compound	symmetry	functional	spectral reflectance R(λ) at 450 nm [%]	spectral reflectance R(λ) at 550 nm [%]	spectral reflectance R(λ) at 633 nm [%]	spectral reflectance R(λ) at 650 nm [%]
Pd<sub>8</sub>AuGa<sub>2</sub>	Immm	r²SCAN	57	61	64	64